{"compound": "rutile GeO2", "space_group": "P42/mnm", "system": "interstitial S, in the lowest form on its migration path", "method": "PBEsol", "remark": "a rival form or path lies close; not checked against measurements", "relaxation volume (charge 0) [Å³]": 23.0}
{"compound": "monoclinic HfO2", "space_group": "P21/c", "system": "Zr on Hf's site next to interstitial Cu, in its lowest form at each charge", "method": "r²SCAN", "remark": "not checked against measurements", "relaxation volume (charge +2, Fermi level at the valence band top) [Å³]": 7.6, "relaxation volume (charge +2, Fermi level at the conduction band bottom) [Å³]": 9.3}
{"compound": "wurtzite AlN", "space_group": "P63mc, no. 186", "system": "nitrogen–scandium defect pair (N_i–Sc_Al), in its lowest form at each charge", "method": "r²SCAN", "remark": "not checked against measurements", "relaxation volume (charge 0) [Å³]": 16.2, "slope of the formation energy with tensile biaxial strain in the (001) plane (charge 0) [meV/%]": -427, "slope of the formation energy with tensile strain under uniaxial stress along [100] (charge 0, minimum over orientations) [meV/%]": -193, "slope of the formation energy with tensile strain under uniaxial stress along [100] (charge 0, maximum over orientations) [meV/%]": -132}
{"compound": "alpha-quartz SiO2", "space_group": "P3221, no. 154", "system": "sodium–tin defect pair (Na_i–Sn_Si), in its lowest form at each charge", "method": "HSE06", "remark": "depends on the cell's size; not checked against measurements", "relaxation volume (charge 0) [Å³]": 43.0}
{"compound": "4H-SiC", "system": "sulfur–nitrogen defect pair (SC–NC), in its lowest form at each charge", "method": "HSE06", "remark": "not checked against measurements", "relaxation volume (charge 0) [Å³]": 9.7, "slope of the formation energy with tensile biaxial strain in the (001) plane (charge 0) [meV/%]": -319, "slope of the formation energy with tensile strain under uniaxial stress along [100] (charge 0, minimum over orientations) [meV/%]": -152, "slope of the formation energy with tensile strain under uniaxial stress along [100] (charge 0, maximum over orientations) [meV/%]": -75}
{"compound": "tetragonal CuAl2", "space_group": "I4/mcm, no. 140", "system": "vacancy–fluorine defect pair (Va_Cu–F_i)", "method": "r²SCAN", "remark": "only metastable, as the same atoms are lower as a pair", "relaxation volume (192-site supercell) [Å³]": 5.2, "distance from the defect atom to the nearest Al atom [Å]": 1.81, "distance from the F defect atom to the center of the vacant site [Å]": 1.48}
{"compound": "tetragonal HfSiO4", "space_group": "I41/amd, no. 141", "system": "vacancy–nitrogen defect pair (VO–NO), in its lowest form at each charge", "method": "HSE06", "remark": "not checked against measurements", "relaxation volume (charge +1, Fermi level at the valence band top) [Å³]": 2.6, "relaxation volume (charge +1, Fermi level at the conduction band bottom) [Å³]": 6.6, "slope of the formation energy with tensile biaxial strain in the (001) plane (charge +1, Fermi level at the valence band top) [meV/%]": -57, "slope of the formation energy with tensile strain under uniaxial stress along [100] (charge +1, Fermi level at the valence band top, minimum over orientations) [meV/%]": -90, "slope of the formation energy with tensile strain under uniaxial stress along [100] (charge +1, Fermi level at the valence band top, maximum over orientations) [meV/%]": 36}
{"compound": "monoclinic Ga2O3", "system": "zinc–chlorine defect pair (ZnGa–ClO), in its lowest form at each charge", "method": "DD-r²SCAN", "remark": "not checked against measurements", "relaxation volume (charge +2, Fermi level at the valence band top) [Å³]": 11.8, "relaxation volume (charge +2, Fermi level at the conduction band bottom) [Å³]": 26.2, "slope of the formation energy with tensile biaxial strain in the (001) plane (charge +2, Fermi level at the valence band top) [meV/%]": -116, "slope of the formation energy with tensile strain under uniaxial stress along [100] (charge +2, Fermi level at the valence band top) [meV/%]": 34}
{"compound": "wurtzite BeO", "system": "indium interstitial (In_i), in the lowest form on its migration path", "method": "r²SCAN", "remark": "a rival form or path lies close; not checked against measurements", "relaxation volume (charge +1, Fermi level at the valence band top) [Å³]": 26.6, "relaxation volume (charge +1, Fermi level at the conduction band bottom) [Å³]": 34.6}
{"compound": "ZB GaAs", "system": "hydrogen–gallium defect pair (H_i–Ga_As), in its lowest form at each charge", "method": "HSE06", "remark": "the spin is unsure", "relaxation volume (charge +1, Fermi level at the valence band top) [Å³]": 16.0, "relaxation volume (charge +1, Fermi level at the conduction band bottom) [Å³]": 34.9, "slope of the formation energy with tensile biaxial strain in the (001) plane (charge +1, Fermi level at the valence band top, minimum over orientations) [meV/%]": -91, "slope of the formation energy with tensile biaxial strain in the (001) plane (charge +1, Fermi level at the valence band top, maximum over orientations) [meV/%]": -67, "slope of the formation energy with tensile strain under uniaxial stress along [110] (charge +1, Fermi level at the valence band top, minimum over orientations) [meV/%]": -76, "slope of the formation energy with tensile strain under uniaxial stress along [110] (charge +1, Fermi level at the valence band top, maximum over orientations) [meV/%]": 11}
{"compound": "tetragonal Ti2CN", "space_group": "I41/amd, no. 141", "system": "O at a vacancy trap on the C sublattice, O next to 6 Ti, one N atom moved from its own site to a site of C", "method": "r²SCAN", "remark": "rough, from a coarse k-mesh", "relaxation volume [Å³]": -0.3}
{"compound": "hexagonal Ru", "space_group": "P63/mmc, no. 194", "system": "interstitial argon diffusion, at the highest saddle for diffusion within the (001) plane, Ar next to 7 Ru", "method": "r²SCAN", "remark": "rough, from a coarse k-mesh", "relaxation volume [Å³]": 23.6}
{"compound": "diamond cubic Si", "space_group": "Fd-3m", "system": "Se on Si's site next to Te on Si's site, in its lowest form at each charge", "method": "r²SCAN", "relaxation volume (charge +2, Fermi level at the valence band top) [Å³]": 19.0, "relaxation volume (charge +2, Fermi level at the conduction band bottom) [Å³]": 13.4, "slope of the formation energy with tensile biaxial strain in the (001) plane (charge +2, Fermi level at the valence band top) [meV/%]": -146, "slope of the formation energy with tensile strain under uniaxial stress along [110] (charge +2, Fermi level at the valence band top, minimum over orientations) [meV/%]": -106, "slope of the formation energy with tensile strain under uniaxial stress along [110] (charge +2, Fermi level at the valence band top, maximum over orientations) [meV/%]": -30}
{"compound": "wurtzite GaN", "space_group": "P63mc, no. 186", "system": "fluorine–manganese defect pair (F_i–Mn_Ga), in its lowest form at each charge", "method": "HSE06", "remark": "not checked against measurements", "relaxation volume (charge 0) [Å³]": 6.9, "slope of the formation energy with tensile biaxial strain in the (001) plane (charge 0) [meV/%]": -83, "slope of the formation energy with tensile strain under uniaxial stress along [100] (charge 0, minimum over orientations) [meV/%]": -38, "slope of the formation energy with tensile strain under uniaxial stress along [100] (charge 0, maximum over orientations) [meV/%]": -10}
{"compound": "theta-TaN", "system": "vacancy–arsenic defect pair (VN–AsN), in the lowest form on its migration path", "method": "r²SCAN", "remark": "a rival form or path lies close; a doubtful electronic state; not checked against measurements", "relaxation volume [Å³]": 13.9}
{"compound": "Si2N2O", "space_group": "Cmc21", "system": "N on O's site next to interstitial H, in its lowest form at each charge", "method": "DD-r²SCAN", "remark": "not checked against measurements", "relaxation volume (charge +1, Fermi level at the valence band top) [Å³]": -0.7, "relaxation volume (charge +1, Fermi level at the conduction band bottom) [Å³]": 9.4}
{"compound": "α-Ge", "system": "substitutional cadmium impurity (CdGe), in its lowest form at each charge", "method": "HSE06", "relaxation volume (charge -1, Fermi level at the valence band top) [Å³]": 11.6, "relaxation volume (charge -1, Fermi level at the conduction band bottom) [Å³]": 3.5, "slope of the formation energy with tensile biaxial strain in the (001) plane (charge -1, Fermi level at the valence band top) [meV/%]": -68, "slope of the formation energy with tensile strain under uniaxial stress along [110] (charge -1, Fermi level at the valence band top, minimum over orientations) [meV/%]": -58, "slope of the formation energy with tensile strain under uniaxial stress along [110] (charge -1, Fermi level at the valence band top, maximum over orientations) [meV/%]": -9}
{"compound": "corundum (Al2O3)", "system": "vacancy–zinc defect pair (VAl–ZnAl), in its lowest form at each charge", "method": "HSE06", "remark": "the pair may not be bound; not checked against measurements", "relaxation volume (charge -3, Fermi level at the valence band top) [Å³]": 12.4, "relaxation volume (charge -3, Fermi level at the conduction band bottom) [Å³]": -12.2}
{"compound": "monoclinic ZrO2", "space_group": "P21/c", "system": "C on O's site next to Cl on O's site, in its lowest form at each charge", "method": "r²SCAN", "remark": "not checked against measurements", "relaxation volume (charge -1, Fermi level at the valence band top) [Å³]": 25.2, "relaxation volume (charge -1, Fermi level at the conduction band bottom) [Å³]": 25.1, "slope of the formation energy with tensile biaxial strain in the (001) plane (charge -1, Fermi level at the valence band top) [meV/%]": -157, "slope of the formation energy with tensile strain under uniaxial stress along [100] (charge -1, Fermi level at the valence band top) [meV/%]": -227}
{"compound": "cubic Sc2O3", "space_group": "Ia-3", "system": "interstitial Cl, in the lowest form on its migration path", "method": "HSE06", "remark": "a rival form or path lies close; not checked against measurements", "relaxation volume (charge +1, Fermi level at the valence band top) [Å³]": 19.7, "relaxation volume (charge +1, Fermi level at the conduction band bottom) [Å³]": 21.0}
{"compound": "diamond (C)", "system": "tin–boron defect pair (SnC–BC), in its lowest form at each charge", "method": "HSE06", "relaxation volume (charge +1, Fermi level at the valence band top) [Å³]": 16.4, "relaxation volume (charge +1, Fermi level at the conduction band bottom) [Å³]": 17.3, "slope of the formation energy with tensile biaxial strain in the (001) plane (charge +1, Fermi level at the valence band top) [meV/%]": -850, "slope of the formation energy with tensile strain under uniaxial stress along [110] (charge +1, Fermi level at the valence band top, minimum over orientations) [meV/%]": -492, "slope of the formation energy with tensile strain under uniaxial stress along [110] (charge +1, Fermi level at the valence band top, maximum over orientations) [meV/%]": -349}
{"compound": "fluorite CaF2", "system": "germanium interstitial (Ge_i), in the lowest form on its migration path", "method": "r²SCAN", "remark": "not checked against measurements", "relaxation volume (charge 0) [Å³]": 34.4}
{"compound": "cubic Ni3Al", "space_group": "Pm-3m, no. 221", "system": "iodine interstitial (I_i), another low site, I takes a site of Al and pushes that atom out, I next to 11 Ni, one Al atom moved from its own site to a site of Ni, host Ni displaced off the lattice sites, 0.32 Å from the nearest ideal Al site", "method": "r²SCAN", "remark": "run without spin, though r2SCAN would give the crystal moments; rough, from a coarse k-mesh", "relaxation volume [Å³]": 31.5}
{"compound": "cubic GaP", "system": "chromium at the gallium position (CrGa), in its lowest form at each charge", "method": "r²SCAN", "remark": "not checked against measurements", "relaxation volume (charge -1, Fermi level at the valence band top) [Å³]": 1.6, "relaxation volume (charge -1, Fermi level at the conduction band bottom) [Å³]": 4.7, "slope of the formation energy with tensile biaxial strain in the (001) plane (charge -1, Fermi level at the valence band top, minimum over orientations) [meV/%]": -74, "slope of the formation energy with tensile biaxial strain in the (001) plane (charge -1, Fermi level at the valence band top, maximum over orientations) [meV/%]": 22, "slope of the formation energy with tensile strain under uniaxial stress along [110] (charge -1, Fermi level at the valence band top, minimum over orientations) [meV/%]": -36, "slope of the formation energy with tensile strain under uniaxial stress along [110] (charge -1, Fermi level at the valence band top, maximum over orientations) [meV/%]": 11}